Computed values

r2SCAN predicts that tetragonal InPt2Ti2Sb [I-42d] has a mass density of 10.10 g cm⁻³, a mean nearest-neighbour distance of 2.670 Å, a cell parameter a of 6.185 Å, a c-axis lattice parameter of 12.41 Å and a ⟨dNN⟩ (In site, 4-fold coordination) of 2.703 Å.
r2SCAN gives orthorhombic Al2In2AsSb3 [Pmm2] a mass density of 4.941 g cm⁻³, a mean nearest-neighbour distance of 2.657 Å, a cell parameter a of 4.401 Å, a unit-cell edge length b of 4.424 Å, a c-axis lattice parameter of 12.49 Å and a ⟨dNN⟩ (Al site, 4-fold coordination) of 2.641 Å.